Calculations on the (210) surface of CdIn2S4 (Fd-3m) with r2SCAN+rVV10 yield an E_surf of 0.8 J m-2.